Within DFT-LDA, ordered In2Sn0.5Ge0.5SiO7 in Cm (remark: doubtful) is found to have a hole mass (harmonic mean over directions) of 2.485 m_e.